DFT results

At the r2SCAN level, ZnFeSc (Imma, orthorhombic) shows an occupation n_3d per Sc atom of 2.0, a centre of gravity of the occupied Sc 3d states with respect to the Fermi energy of -1.55 eV, an occupation n_3d per Fe atom of 6.8, a centre of gravity of the occupied Fe 3d states with respect to the Fermi energy of -2.29 eV, an occupation n_3d per Zn atom of 9.9 and a centre of gravity of the occupied Zn 3d states with respect to the Fermi energy of -7.28 eV. At the r²SCAN+rVV10 level, C₁₁H₁₀Cl₂N₂O₄ (P-1, triclinic) shows an energy separation between the two highest valence bands of 0.05 eV. At the r2SCAN level, Zn₃Mg₃La₂Ge₃ (P-62m, hexagonal) shows a main component V_zz of the EFG tensor at Ge of -5.59 ×10²¹ V/m², a Ge quadrupolar asymmetry parameter η_Q of 0.07, a magnitude of C_Q(Ge) of 26.5 MHz and a highest-frequency Ge NQR line of 4.41 MHz. According to r²SCAN+rVV10, C₆H₄Br₅Mo₂S₄ (R-3, rhombohedral) has a mean Bader charge on molybdenum atoms of 0.95 e, a mean Bader charge on carbon atoms of -0.24 e, a mean Bader charge on hydrogen atoms of 0.16 e, a mean Bader charge on sulfur atoms of 0.39 e and a mean Bader charge on bromine atoms of -0.53 e. According to r2SCAN, Sn-119 Mossbauer data on Sn₂PdMg₆ (P-62m, hexagonal) has a chemical isomer shift of tin relative to SnO₂ or CaSnO₃ of 2.11 mm/s, a nuclear quadrupole splitting of Sn of -1.78 mm/s, a main component V_zz of the EFG tensor at Sn of 21.5 ×10²¹ V/m² and a Sn quadrupolar asymmetry parameter η_Q of 0.00. According to r2SCAN, NpSrBa₂O₆ (P2₁/c, monoclinic) has a m_e* of 39.00 m_e. According to r2SCAN, V4Cr2Si3C3 (C2/c) has a net magnetization of 0.0 μ_B/atom. At the r2SCAN level, NpCd₂Na₃S₆ (C2/m, monoclinic) shows a separation of the two highest valence bands in the VBM spin channel of 0.11 eV. At the r²SCAN+rVV10 shifted to the HSE06 gap level, TbNaSe₂ (R-3m, rhombohedral) shows a refractive index at 589 nm (E ⊥ c) of 2.57 and a refractive index n in the crystallographic c direction at λ = 589 nm of 2.40. At the GW (G0W0 from r²SCAN) level, BaSi₇P₁₀ (P1, triclinic) shows a theoretical minimum direct energy gap of 1.62 eV, a VBM quasiparticle weight Z of 0.75, a quasiparticle residue at the bottom of the conduction band of 0.79, a bandgap calculated with spin–orbit coupling (SOC) of 1.51 eV and a theoretical smallest direct gap including spin–orbit coupling (SOC) of 1.62 eV. According to r2SCAN, antiperovskite Mn3SnN (Pm-3m) has an absolute local spin moment on Mn including SOC of 3.17 μB. According to r²SCAN+rVV10, SmTlP₂Se₆ (P2₁, monoclinic) has a mean atomic volume of 26 Å^3/atom.